DFT results

α-V2Cu3O8 (No. 2) by r2SCAN+U → largest atom-resolved magnetic moment 0.67 Bohr magnetons, magnetization 0.00 T, lowest energy among non-FM spin configurations, referenced to FM -10 meV per magnetic atom